Calculated properties

AlCdOSb (No. 8)
functional: HISS
density of states within about 0.4 eV of the Fermi level: 0.099 states/eV per atom